DFT results

## a free-standing (0001) film of 7 cation layers cut from wurtzite (P63mc) ZnO, 2×2 cell, with 2 × (OH⁻ added on the positive face and H⁺ added on the negative face), doped with 1 Ca for Zn per 36 Å² cell, dopants in the outermost cation layer at the polarization's positive face
PBEsol on r2SCAN+rVV10 geometries results
remark: not checked against measurements
solution energy (taking up rock-salt CaO and giving off wurtzite ZnO): -0.510 eV per Ca

## the first transition state in the aqueous cleavage of the Si-Ge bond of Si(OH)F2-GeH3 (a cluster model of SiGe) by HF2⁻, 3 further explicit waters, etchant at 1 mol/L, associative path; at this point: Si-F forms
B3LYP-D4/C-PCM results
length of the Si–Ge bond to the leaving group: 2.375 Å
imaginary-mode frequency ν_i (magnitude): 139 cm⁻¹
r(Si–F, forming): 2.262 Å
∠(forming bond, bond to LG): 78 °

## adsorbed bismuth cluster of 6 atoms on clean RuO₂(110), adsorbed without reacting with the surface
r2SCAN+rVV10 results
remark: this method missed its lab check; a larger cell may hold a lower, longer shape; the slab's magnetism may be an artefact
E_upright/heaped − E_flat: 0.85 eV

## cubic Au (gold) in Fm-3m, La diffusion via vacancies, on the Au sublattice, in a pair with one Au vacancy
PBEsol on r2SCAN geometries results
remark: not checked against measurements
3D migration barrier: 0.49 eV
highest transition-state energy among the impurity hops, referenced to the ground-state impurity–vacancy complex: 0.18 eV
solute–vacancy binding energy (positive = attractive): 0.39 eV

## reaction Ru(cymene)(chd)* → Ru(chd)* + cymene* on Ru(0001) precovered with 5.7 NH per nm², 1.59 nm² cell, chd: 1,3-cyclohexadiene, cymene: p-cymene
r2SCAN+rVV10//rev-vdW-DF2 results
remark: the same calculation in rev-vdW-DF2 missed its lab check on clean surfaces' barriers; the path may rise further; any barrier to entering the layer is left out; only an estimate, as no saddle converged
transition-state level on the energy profile, with the gas-phase reactant as zero: -0.36 eV

## amorphous In-Ga oxide (In:Ga = 3:1), In atom (bonded to 6 O at 2.09 to 2.33 Å), defect-free, quenched sample 7
LAK on r2SCAN geometries results
remark: such values missed their lab check, which had only other elements; a learned potential made the glass; the sign means little, as η is near 1
¹¹⁵In C_Q: 184 MHz

## CH₃CH₂CH₂(ads) → CH₃CH₂CH(ads) + H(ads) on the Rh(100) surface
r2SCAN+rVV10//rev-vdW-DF2 results
remark: not checked against measurements
ΔE_r (each adsorbed species calculated separately): -0.45 eV

## α-cristobalite SiO2(101) with 4.9 single silanols per nm², band of the O-H stretch of OH bonded to Hf and Si (one mode per cell) at the reacting site after the step O-H* + Hf(OiPr)4 → O-Hf(OiPr)3* + iPrOH, 1.6 nm² cell
PBEsol results
remark: not checked against measurements; another conformer than in r2SCAN+rVV10; the product may have lower forms
per-cell infrared absorption intensity for light polarized normal to the surface: 68 km/mol